DFT results

According to PET-MAD-S 1.6 (machine-learned potential), Zr2Pt6B (Fm-3m) (remark: doubtful: the cell is unstable against strain in DFT) has an elastic stiffness c11 of 267.0 GPa, an elastic stiffness c12 of 166.7 GPa and an elastic stiffness c44 of -72.56 GPa.